Simulation summary

hydroxylated monoclinic HfO2(-111), with 2.3 terminal OH and 2.3 bridging OH per nm², band of the antisymmetric deformation of CH3 bonded to Si (6 modes per cell) at the reacting site after the step O-H* + SiMe3(NMe2) → O-SiMe3* + HNMe2, 1.3 nm² cell | GGA-PBEsol (remark: not checked against measurements; the product may have lower forms; rough, from few k-points) | IIR per cell (in-plane, x + y): 6.9 km/mol